{"formula": "corundum (aluminum oxide)", "case": "nearest-neighbor V_O–N_O pair, net spin 0 μB at charge +3 and 1 μB at charge +2, in a metastable form at charge +2", "xc": "HSE06 hybrid DFT", "remark": "it has rearranged away from the named sites", "(+3/+2) thermodynamic transition level above the valence band edge [eV]": 1.26, "(+3/+2) thermodynamic transition level below the conduction band edge [eV]": 6.85}
{"formula": "gaseous Hf(NEt2)3", "case": "name: tris(diethylamido)hafnium", "xc": "G0W0@ωB97X-D3(BJ)//ωB97X-D3(BJ)", "remark": "not checked against measurements", "binding energy of occupied level 7, counted from the highest, with levels of like energy grouped [eV]": 12.4, "binding energy of occupied level 8, counted from the highest, with levels of like energy grouped [eV]": 12.9, "binding energy of occupied level 9, counted from the highest, with levels of like energy grouped [eV]": 13.3, "binding energy of occupied level 10, counted from the highest, with levels of like energy grouped [eV]": 13.6, "binding energy of occupied level 11, counted from the highest, with levels of like energy grouped [eV]": 14.1, "binding energy of occupied level 12, counted from the highest, with levels of like energy grouped [eV]": 14.3}